Calculated properties

monoclinic hafnium oxide (space group P2₁/c, No. 14), Cuᵢ-Sc_Hf associate, spin-polarized, total moment 1 μB at charge state -1 and 0 μB at charge state -2 / HISS (remark: one charge is never the lowest (negative U); such values missed their lab check) / vertical photoionisation energy for electron release from charge state -2 1.99 eV
monoclinic zirconia (space group P2₁/c, No. 14), Ga_Zr defect, spin-polarized, total moment 2 μB at charge state +1 and 1 μB at charge state 0, not the lowest-energy structure but a metastable one at charge state +1 / HISS (remark: the same atoms are lower as another defect; the host also self-traps holes; such values missed their lab check) / vertical optical transition energy for hole ionization at q = +1 2.36 eV
rutile TiO2 (space group P42/mnm), Hg on Ti's site, net spin 1 μB at charge -1 and 0 μB at charge -2 / DD-r2SCAN (remark: one charge is never the lowest (negative U); depends on the cell's size; the host also self-traps holes; such values missed their lab check) / vertical optical transition energy for hole ionization at q = -1 1.73 eV